| Compound | Case | Theory | Remark | Result |
|---|---|---|---|---|
| splitting of an adsorbed O₂ molecule into 2 O adatoms on O-precovered Rh(111), initial O coverage 11.9 nm⁻² | A = 1.01 nm² | rev-vdW-DF2 | not checked against measurements | ΔEr (each adsorbed species calculated separately) -1.46 eV |
| an isolated pair of neutral O and Ne atoms | lowest electronic state found, spin-unrestricted | scalar-relativistic r2SCAN | - | ⟨S²⟩(R = 1.3 Å) 0.00; ⟨S²⟩(R = 1.4 Å) 0.00; ⟨S²⟩(R = 1.5 Å) 2.01; ⟨S²⟩(R = 1.6 Å) 2.01; ⟨S²⟩(R = 1.8 Å) 2.01; ⟨S²⟩(R = 2 Å) 2.01 |
| acetic acid adsorbed on hydroxylated β-Ga2O3(010), with 5.8 terminal OH and 5.8 bridging OH per nm² | intact molecule, surface coverage 0.73 nm^-2 | rev-vdW-DF2//r2SCAN+rVV10 | not checked against measurements | E_slab+ads − E_slab − E_ads,free -1.25 eV |
| HfO₂ (amorphous) contacted on both sides by TaN(001) | Ta atom (bonded to 6 N at 2.16 to 2.37 Å; 4.4 Å into the electrode from the electrode's outer plane) in a stack | PBEsol ΔSCF on r2SCAN geometries | atoms' shifts narrowly missed their lab check; one small model of the interface | Ta 4f binding energy relative to gas-phase TaF₅ (solid referenced to the Fermi level, gas to the vacuum level) -11.35 eV; Ta 4f chemical shift from the mean binding energy in the electrode interior -0.02 eV; tantalum 4f binding energy shift excluding final-state screening, measured from the average line inside the electrode -0.02 eV; Ta 4f final-state shift (screening part only) relative to the electrode-interior mean 0.00 eV |
| zirconium thallium carbide MAX phase | r²SCAN geometry | LAK | - | G/A (ballistic) across (0001) 0.148 ×10¹⁵ S/m²; G/A (ballistic) across (101̄0) 0.420 ×10¹⁵ S/m²; G/A (ballistic) across (112̄0) 0.404 ×10¹⁵ S/m²; G/A (ballistic) across (101̄1) 0.414 ×10¹⁵ S/m² |
| NiCp(NO) adsorbed on Al/Ni-terminated NiAl(110) | - | detailed balance with unit sticking on rev-vdW-DF2 | this method missed its lab check on binding energies | log10 of the desorption rate constant in s⁻¹ at 200 °C -4.4; log10 of the desorption rate constant in s⁻¹ at 300 °C -0.6; log10 of the desorption rate constant in s⁻¹ at 400 °C 2.1 |
| Langmuir–Hinshelwood step N₂H₄* + O* → NH₂NH* + OH* on the (0001) surface of Ru precovered with 11.8 O per nm² | A = 1.02 nm² | rev-vdW-DF2 | this method missed its lab check on clean surfaces' barriers; the barrier may be too low, as DFT didn't follow the whole path | ΔE‡ from the separately adsorbed reactants 0.87 eV; reverse activation barrier from the separately adsorbed products 1.18 eV; difference in gas-referenced transition-state energy between the covered and clean surfaces (covered − clean) 1.78 eV |
| low-density a-InGaZnO₄ (ρ = 4.75 g/cm³) | O atom (bonded to 1 Ga and 2 Zn; 3.34 Å from the defect) at an O vacancy holding two H (charge +2; as one H on metal and a hydroxyl; the missing O was bonded to 1 In and 3 Zn; nearest metals Zn at 1.9 Å, In at 1.9 Å, Zn at 2.0 Å, Zn at 3.1 Å and Zn at 3.2 Å) | HSE06 on r2SCAN geometries | such values missed their lab check; a learned potential made the glass | C_Q(¹⁷O) 4.99 MHz |
| NO/fluorinated m-ZrO₂(1̄11) (18.0 F nm⁻²) | intact molecule, surface coverage 0.75 nm^-2 | r2SCAN+rVV10 | the surface is metastable, as it has a lower form | shortest N-Zr bond length between adsorbate and surface 2.70 angstrom; largest N-O bond length change upon adsorption -0.011 angstrom |
| an isolated pair of neutral Xe and Ta atoms | lowest electronic state found, spin-unrestricted | scalar-relativistic r2SCAN | - | N↑ − N↓ at 2.8 Å separation 5; N↑ − N↓ at 3 Å separation 3; N↑ − N↓ at 3.25 Å separation 3; N↑ − N↓ at 3.5 Å separation 3 |
| isolated HfO₂(101) slab of 4 cation layers cleaved from the bulk polar orthorhombic Pmn21 phase | indexed with a = 3.4 Å, b = 5.1 Å, c = 3.8 Å, no adsorbates, positive and negative faces defined by the polarization of the unrelaxed slab | r2SCAN+rVV10 | not checked against measurements; the film left that phase as it relaxed, and what it became depends on the search | ECN of cation layer 1 from the P+ surface 4.8; ECN of cation layer 2 from the P+ surface 6.1; ECN of cation layer 3 from the P+ surface 6.1; ECN of cation layer 4 from the P+ surface 4.8 |
| beryllium–lutetium neutral-atom pair in isolation | lowest state found, referenced to the free atoms | scalar-relativistic r2SCAN | not checked against measurements | two-body interaction energy at 1 Å separation 38.42 eV; two-body interaction energy at 1.1 Å separation 24.81 eV; two-body interaction energy at 1.2 Å separation 16.43 eV; two-body interaction energy at 1.3 Å separation 11.23 eV; two-body interaction energy at 1.4 Å separation 7.904 eV; two-body interaction energy at 1.5 Å separation 5.690 eV |
| initially clean W(110) after adsorption of 4.7 H atoms per nm² | cell area 0.85 nm² | r2SCAN+rVV10 | this method missed its lab check on level shifts | work function 4.80 eV; ΔΦ relative to the unmodified surface -0.13 eV |
| (211) twin boundary in rutile TiO2 | - | r2SCAN | may depend on the cell's size | radius of the largest sphere that contains no nucleus 2.00 angstrom |
| slab of GaN with SiO₂-covered polar faces | Si atom (bonded to 4 O at 1.61 to 1.64 Å; 6.1 Å into the amorphous SiO2 from the interface at the N face (000-1) of GaN) (the lower in binding energy of 2 such) in a stack | HSE06 | one small model of the interface | q_IAO(Si) in the ground state 1.85 e |
| MoO₂Br₂* → MoO₂Br* + Br* on Mo(110) precovered with 6.2 O/nm² | A = 1.12 nm² | harmonic transition-state theory on rev-vdW-DF2 | this method missed its lab check on clean surfaces' barriers; the layer rearranges into a higher form than its reference, and a lower one may exist; may be too fast, as any rise to the separated fragments isn't counted | log10 of the probability of reaction per impinging gas molecule at 300 °C, provided the layer does not block it 0.0 |
| elementary step CH₃NH* → CH₂NH* + H* on the N-terminated (101̄1) surface of ε-phase TaN | - | optB88-vdW//rev-vdW-DF2 | not checked against measurements | ΔEr (each adsorbed species calculated separately) -0.81 eV |
| MoO₂Cl₂ on the Si(100)-(2×1):F surface, one F on every dimer atom | intact molecule, surface coverage 0.85 nm^-2 | HSE06-D3//r2SCAN+rVV10 | not checked against measurements; a bond of the surface opens | E_slab+ads − E_slab − E_ads,free -0.93 eV |
| C dangling bond back-bonded to three Si atoms near the interface of SiO₂ on the polar faces of 4H-SiC (model 2) | 0.9 Å into the 4H-SiC from interface 2, the C face, (000-1), of 4H-SiC against SiO2, Fermi level at the VBM of 4H-SiC, against H2 molecules | HSE06 | one site in one model; not checked against measurements | formation energy of the defect in charge state +1 relative to the same site passivated by hydrogen 2.51 eV; formation energy of the defect in charge state 0 relative to the same site passivated by hydrogen 2.26 eV; formation energy of the defect in charge state -1 relative to the same site passivated by hydrogen 4.03 eV |
| gas-phase dipolar dissociation e⁻ + Mo(PH₃) → PH₃⁺ + Mo⁻ + e⁻ | - | ωB97M-V//ωB97X-D3(BJ) | not checked against measurements; a species has a lower, rearranged form | Eth (thermochemical, 0 K) 9.35 eV |
| Al in place of Hf at the 180° domain wall on (100) in polar orthorhombic (Pca21) Hf0.5Zr0.5O2 | with the tetragonal pattern kept and the polar layers in register, cations ordered in planes that alternate along c, charge -1, defect at (0, 0, 0) of the non-polar parent's cell, one defect per 51 Å² of wall | r2SCAN+rVV10 | not checked against measurements; the two domains differ here, though by symmetry they shouldn't; the fixed cell favours places midway through a step; uncorrected for its images' field, which can attract the wall | trapping energy of the defect at the domain wall, positive if attractive -0.038 eV |
| β-Si₃N₄(0001) surface with 6.0 NH₂ and 6.0 NH groups per nm² | C atom (bonded to 3 H and Zn; one of 2 alike) of intact adsorbed ZnMe2, adsorbed at an areal density of 0.67/nm² | r2SCAN on r2SCAN+rVV10 geometries | - | ground-state Bader charge of C -0.29 e; atoms-in-molecules (AIM) charge on C with the core vacancy present and its charge counted -1.18 e; gain in QTAIM electron population of the adsorbate due to the core hole (exaggerates the charge transfer) 0.10; spread of the C 1s initial-state shifts across like atoms (highest minus lowest) 0.11 eV |
| amorphous Ga-Zn oxide (Ga:Zn = 5:1) | O atom (bonded to 2 Ga and 1 Zn; 2.36 Å from the defect) at an O vacancy (charge +2; the missing O was bonded to 3 Ga and 1 Zn; nearest metals Ga at 1.9 Å, Zn at 2.4 Å, Ga at 2.4 Å, Ga at 2.5 Å and Ga at 3.2 Å) | r2SCAN | not checked against measurements; a learned potential made the glass; without the cell's charged background, about 0.2 eV higher per unit of positive charge; with the core hole its sign may differ | initial-state O 1s core-level binding energy shift relative to the O average in the defect-free film 0.54 eV; initial-state O 1s core-level binding energy shift relative to the same atom in the defect-free structure 0.66 eV |
| the gas-phase ion-pair formation e⁻ + InMe2(PH3) → InMe(PH3)⁺ + CH3⁻ + e⁻ | - | ωB97M-V//ωB97X-D3(BJ) | not checked against measurements | Eth (thermochemical, 0 K) 7.99 eV |